Calculations on the reaction SiH2Cl2* → SiHCl2* + H* on Co/Si-terminated CoSi(100) precovered with 0.6 iPr-dad per nm² (1.56 nm² cell, iPr-dad: 1,4-diisopropyl-1,4-diazabutadiene) with optB88-vdW//rev-vdW-DF2 (remark: not checked against measurements; an adsorbed state may be short-lived) yield a reaction energy E$_{rxn}$, non-interacting separate adsorbates of 0.04 eV.